Calculated properties

| formula | case | method | remark | result |
|---|---|---|---|---|
| nitrogen loss from adsorbed CH₂N (CH₂N* → CH₂* + N*) on the Si/Ti-terminated C54-TiSi₂(131) slab with bulk axes a < b < c | - | harmonic transition-state theory on r2SCAN+rVV10//rev-vdW-DF2 | the same calculation in rev-vdW-DF2 missed its lab check on barriers | decadic logarithm of the forward rate coefficient in s⁻¹ at 200 °C -2.5; decadic logarithm of the forward rate coefficient in s⁻¹ at 300 °C 0.2; decadic logarithm of the forward rate coefficient in s⁻¹ at 400 °C 2.2; log10 of the reverse rate constant in s⁻¹ at 300 °C, per site at unit coverages -6.2 |
| the transition state in the aqueous oxidation of the Ge-Ge bond of Ge(GeH3)2F-GeH3 (a cluster model of germanium) by peracetic acid | 3 further explicit waters, etchant at 1 mol/L, one-step oxidation; at this point: 3 Ge-O bonds form, Ge-Ge breaks, O-O breaks and H transfer | B3LYP-D4/C-PCM | - | distance between the central Ge and the leaving Ge 2.575 Å; magnitude of the imaginary vibrational frequency 509 cm⁻¹ |
| substitutional Ni at a site 4.6 Å below the W(100) surface | - | rev-vdW-DF2 | this method missed its lab check on pure metals | substitution energy relative to bulk W and ferromagnetic bulk Ni 1.15 eV |
| F_i at the Σ5(310)[001] STGB in L1_2 Al₃Sc | 1.89 solutes per nm² of boundary | LAK + Landauer transport | the same calculation in r2SCAN missed its lab check on pure metals' clean boundaries; may not be converged | solute-induced increase in specific grain boundary resistance 0.15 fΩ m²; AR 1.95 fΩ m²; ⟨R⟩, average electron reflection probability 53.0 %; Landauer conductance per unit area 0.2710 ×10¹⁵ S/m² |
| bare Mo(110) | reaction Mo(CO)6 → Mo(CO)5* + CO* at a full inhibitor layer of benzotriazole (bound by benzotriazole → C6H5N3*; 2.0 per nm²), 1.54 nm² cell, gas at 10 Pa | transition-state theory on rev-vdW-DF2//r2SCAN+rVV10 | not checked against measurements; a higher saddle may lie on the way; from a constrained structure, not a true saddle; the inhibitors move aside, over an unknown barrier; the product can fall back, so it assumes a further step that takes 1 s; with estimated vibrations | log10(r_net / s⁻¹) per site at 150 °C, competing reactions neglected 4.0; log10(r_net / s⁻¹) per site at 250 °C, competing reactions neglected 0.8; log10(r_net / s⁻¹) per site at 350 °C, competing reactions neglected -1.8 |
| adsorbed SiH₃SiH₂ on NiSi(111) (mixed Ni/Si termination, 2.6 Si/nm² preadsorbed) | 1.16 nm² surface supercell | rev-vdW-DF2 | - | adsorbate net charge from Bader charge analysis 0.11 e; ΔΦ (after minus before adsorption) -0.14 eV; harmonic ν_max of the adsorbate 2157 cm⁻¹ |
| HN(CH3)2 adsorbed on Si-terminated ZrSi2(021) (axes c < a < b) | - | RPBE//rev-vdW-DF2 | the same calculation in rev-vdW-DF2 missed its lab check | ΔE_ads (negative for stable adsorption) -0.18 eV; reaction energy to form it from the gases CH₄, NH₃ and H₂ 2.01 eV |
| isolated slab with 5 metal-atom layers built from bulk Fm-3m HfO₂ in the (111) orientation | in-plane lattice relaxed, with areas as cut, bare, held to its symmetry | one-shot HSE06 on r2SCAN+rVV10 orbitals and geometries | this method missed its lab check; keeps its phase only while its symmetry is held; the k-mesh can miss a band edge | ionisation energy from the bulk band edge (mean of both faces) 7.97 eV |
| HfCl4 adsorbed on GaN(0001), with NH2 on three in four of the top Ga atoms and NH3 on the rest | coverage 0.95 per nm², intact | ωB97M-V//r2SCAN+rVV10 | not checked against measurements; the slab has an unscreened polarization field | binding energy to the surface (negative if bound) -1.82 eV |
| dissociative ionization of gaseous Ru(CO)₃(PH₃) by electron impact to give Ru(CO)₃ + PH₃⁺ + 2 e⁻ | - | ωB97M-V//ωB97X-D3(BJ) | not checked against measurements | E_th (thermochemical, 0 K) 11.33 eV |
| HO₂ adsorbate on the clean (111) surface of copper | adsorbed as the whole molecule, 1.14 per square nanometre | rev-vdW-DF2 | the same calculation in r2SCAN+rVV10 missed its lab check; at best metastable, as a reacted form is lower in r2SCAN+rVV10 | binding energy to the surface (negative if bound) -1.76 eV |
| fully strained Al₀.₂₅Ga₀.₇₅N epilayer on GaN(0001) | Ga atom (bonded to 4 N at 1.93 to 1.95 Å; 2.4 Å from the defect's centre; 6.1 Å into the GaN from the interface at the Ga face (0001) of GaN) at interstitial H (charge +1; 5.4 Å into the GaN from the interface at the N face (000-1) of GaN) in a stack | r2SCAN ΔSCF on HSE06 geometries | atoms' shifts narrowly missed their lab check; one small model of the interface; the alloy is an ordered stand-in | Ga 2p core-level shift relative to the mean binding energy inside defect-free GaN 0.40 eV |